formula  symmetry  case  theory  remark  result
gamma′-Ni3Al  Pm-3m  +1.6% biaxial strain in the (001) plane, other dimensions held  EAM (force field)  -  E_strain 7.161 meV per atom; ⟨σ_∥⟩ (tension positive) 6.353 GPa
V₂SiO₅  No. 141  under uniaxial strain of -4.5% in the [001] direction, other dimensions fixed  r2SCAN  doubtful: two programs disagree under PBEsol  E_strain 18.86 meV per atom
cubic CdS  No. 216  +6.75% shear, axes [001] and [110]  LDA  -  E_strain 9.380 meV per atom; shear stress 1.832 GPa
ordered Mg₀.₇₅Zn₀.₂₅O  No. 12  +0.75% equibiaxial strain in (100)  PET-OMAD-S (machine-learned potential)  -  E_strain 1.246 meV per atom; ⟨σ_∥⟩ (tension positive) 2.787 GPa
K₂ScSbTe₃S  No. 6  uniaxial strain ε = -1.2% along [001]  MACE-MPA-0 (machine-learned potential)  -  E_strain 0.600 meV per atom; uniaxial stress (+ tensile, − compressive) -0.492 GPa
ordered AlAs₀.₂₅Sb₀.₇₅  No. 115  uniaxial strain ε = -2% along [100]  PET-MAD-S 1.6 (machine-learned potential)  -  E_strain 2.879 meV per atom; uniaxial stress (+ tensile, − compressive) -1.648 GPa
Mn₂CoAl  No. 216  +3% shear, axes [110] and [001]  CHGNet 0.3.0 (machine-learned potential)  -  E_strain 2.245 meV per atom; shear stress 1.821 GPa
CuCd₂InSe₄  No. 8  -1% equibiaxial strain in (010)  r2SCAN+rVV10  -  E_strain 1.273 meV per atom; ⟨σ_∥⟩ (tension positive) -0.773 GPa
delafossite CuInO₂  -  +3.6% shear, axes [112̄0] and [11̄00]  LDA  -  E_strain 2.823 meV per atom; shear stress 1.868 GPa
LiSnAs  No. 166  -3% (101̄0) biaxial strain, out-of-plane dimension fixed  r2SCAN  -  E_strain 13.25 meV per atom; ⟨σ_∥⟩ (tension positive) -3.430 GPa
RuN₂  No. 58  uniaxial strain ε = +1.5% along [001]  PET-OMAD-S (machine-learned potential)  -  E_strain 1.783 meV per atom; uniaxial stress (+ tensile, − compressive) 4.445 GPa
Mg5Se2Te3  I-4m2  -1.6% uniaxial strain along [001]  optB88-vdW  -  E_strain 0.488 meV per atom; uniaxial stress (+ tensile, − compressive) -0.300 GPa
ordered MgTe₀.₂₅Se₀.₇₅  No. 221  -1% equibiaxial strain in (111)  PBEsol  -  E_strain 1.788 meV per atom; ⟨σ_∥⟩ (tension positive) -1.296 GPa
LiHgBiF₆  No. 143  uniaxial strain ε = +1% along [0001]  r2SCAN  -  E_strain 0.301 meV per atom; uniaxial stress (+ tensile, − compressive) 0.798 GPa
In₄Sb₃Bi  No. 215  +1.5% equibiaxial strain in (001)  LDA+SOC  -  E_strain 2.624 meV per atom; ⟨σ_∥⟩ (tension positive) 0.803 GPa
InMnGaF₆  No. 149  +3% equibiaxial strain in (0001)  PET-OMat-S (machine-learned potential)  -  E_strain 8.448 meV per atom; ⟨σ_∥⟩ (tension positive) 2.607 GPa
ordered Mg₀.₅Hg₀.₅SnP₂  No. 82  uniaxial strain ε = -0.8% along [001]  r2SCAN  -  E_strain 0.257 meV per atom; uniaxial stress (+ tensile, − compressive) -0.405 GPa
BeHg₃S₂Se₂  No. 42  +2% equibiaxial strain in (001)  r2SCAN  -  E_strain 3.398 meV per atom; ⟨σ_∥⟩ (tension positive) 1.112 GPa
Ag2CdSnS4  Pm  +4.5% uniaxial strain along [100]  LDA  -  E_strain 9.511 meV per atom; uniaxial stress (+ tensile, − compressive) 3.011 GPa
YCuSnSe₂S  No. 9  +2.4% (100) biaxial strain, out-of-plane dimension fixed  PBEsol  -  E_strain 7.829 meV per atom; ⟨σ_∥⟩ (tension positive) 2.193 GPa
CsYIn₂I₄Br₂  No. 1  uniaxial strain ε = +2% along [001]  PET-OMat-S (machine-learned potential)  -  E_strain 0.351 meV per atom; uniaxial stress (+ tensile, − compressive) 0.124 GPa
Mg₃MoP₄  No. 31  uniaxial strain ε = +1% along [100]  PET-OMAD-S (machine-learned potential)  -  E_strain 0.182 meV per atom; uniaxial stress (+ tensile, − compressive) 0.236 GPa
CaIn2PbBr6  R3  +1.5% uniaxial strain along [0001]  PBEsol  -  E_strain 0.214 meV per atom; uniaxial stress (+ tensile, − compressive) 0.130 GPa
Al₃PSb₂  No. 119  -0.5% equibiaxial strain in (110)  PBEsol  -  E_strain 0.397 meV per atom; ⟨σ_∥⟩ (tension positive) -0.466 GPa